crystal & case & functional & remark & d(F_mol···H_inh), shortest [Å] & height of the precursor Mo atom above the topmost heavy atom of the undisturbed layer [Å] & net Bader charge of the adsorbed molecule [e] \\
\hline
clean Mo(110) surface & MoF6 adsorbed on a full inhibitor layer of ethanol (bound by EtOH → C2H5O* + ½ H2; 5.9 per nm²), cell footprint 1.54 nm² & r2SCAN+rVV10 & the adsorbed precursor is ionized, so this holds only at about one per cell & 2.25 & 2.0 & -0.98 \\